C14H10N4 (P2_1/c) by r2SCAN+rVV10 → average Bader charge of C 0.29 e, average Bader charge of H 0.12 e, average Bader charge of N -1.32 e
V3O7 (C2/c) by r2SCAN+U → average Bader charge of V 2.30 e, average Bader charge of O -0.98 e